Simulation summary

r²SCAN predicts that CoRh in P4mm, no. 99 (remark: doubtful: it includes the strain energy of another functional's geometry) has a heat of formation of 0.0 eV atom⁻¹.
r²SCAN+SOC predicts that TaHf2S4Se2 in C2/m, no. 12 (remark: doubtful: it includes the strain energy of another functional's geometry) has a heat of formation of -1.5 eV atom⁻¹.
MS2 gives a 2D sheet of V3GaIn2C3Ge3 (remark: doubtful: it includes the strain energy of another functional's geometry) a heat of formation of 0.3 eV atom⁻¹.
AM05 gives AlVO3 in C2/m (remark: doubtful: it includes the strain energy of another functional's geometry) a heat of formation of -2.6 eV atom⁻¹.
rMS-RPBEl predicts that Ca2GeS4 in Fddd, no. 70 (remark: doubtful: it includes the strain energy of another functional's geometry) has a heat of formation of -1.3 eV atom⁻¹.
DFT-LDA gives SnGe5Se3Te3 in Cm, no. 8 (remark: doubtful: it includes the strain energy of another functional's geometry) a heat of formation of -0.2 eV atom⁻¹.
HSE predicts that IrRuBaAs2 in I-4m2, no. 119 (remark: doubtful: it includes the strain energy of another functional's geometry) has a heat of formation of -0.9 eV atom⁻¹.
BEEF-vdW gives VNbIn2O8 in I-4, no. 82 a heat of formation of -2.1 eV atom⁻¹.